DFT results

B3LYP-D4/C-PCM run on the second transition state in the aqueous cleavage of the Si-Si bond of Si(OH)3-SiH3 (a cluster model of silicon) by OH⁻, 4 further explicit waters, etchant at 1 mol/L, associative path; at this point: Si-Si breaks and H transfer finished: Si–Si distance to the leaving group = 2.987 Å, absolute value of the imaginary frequency = 147 1/cm